Computed values

r²SCAN+rVV10 predicts that a freestanding HfO<sub>2</sub> membrane with (110) faces and 8 cation layers, derived from the polar oIII polymorph (Pca2_1) (polar axis c, with 3 × (O replaced by NH) on each face per 36 Å² cell) (remark: not checked against measurements) has a surface stress along the cell's 5.04 Å edge (positive if tensile) of -4.00 N/m and a surface stress perpendicular to the cell's 5.04 Å edge (positive if tensile) of 1.90 N/m.